r2SCAN predicts that H_i in amorphous InGaZnO4 (charge state -1, H forms a hydroxyl on an O with one Zn (2.10 Å) and two In neighbours (2.12, 2.25 Å), nearest other O 1.8 Å from H) (remark: a learned potential made the glass; this method's wavenumbers just missed their lab check) has a harmonic O-H stretch wavenumber of 3453 cm-1, a O-H bond length of 0.975 Å and a Bader charge of H of 0.59 e.